formula & space group & case & theory & result \\
\hline
monoclinic arsenic pentachloride & #12 & pressure: 2 GPa & PBEsol+D3(BJ)+SOC & computed band gap 1.24 eV \\
orthorhombic Ca₂HfS₄ & #55 & - & GLLB-SC & hole mass (harmonic mean over directions) 0.797 m_e \\